r²SCAN on HSE06 geometries gives a Si dopant on a B site complexed with an O dopant on a N site (SiB–ON) in h-boron nitride in P6_3/mmc (at the measured lattice, charge -1, spin 1/2, about C1 symmetry, nucleus: B with 3 N at 1.42 to 1.46 Å, 2.58 Å from the atom with the most spin) (remark: this charge is never the stable one; in a test radical the isotropic part was over 25% off the all-electron value) a ¹¹B isotropic HFCC of 7.26 MHz and a b(¹¹B) (A∥ = a + 2b) of 0.72 MHz.